1. Nb₁₃Rh₃ (Amm2): r²SCAN ΔH_f -0.20 eV atom⁻¹